Computed values

compound	space group	theory	remark	formation energy per atom [eV/atom]	observed
Zr2WNi	P4/mmm	RPA@r²SCAN	-	-0.1	-
HfTiW4	F-43m	HSE	-	0.0	-
GaAl6Sb3As4	C2/m	AM05	doubtful: it includes the strain energy of another functional's geometry	-0.1	-
wurtzite BeO	P63mc	RPA@r²SCAN	-	-3.1	formation enthalpy = -610.9 kJ/mol (hexagonal, 293 K)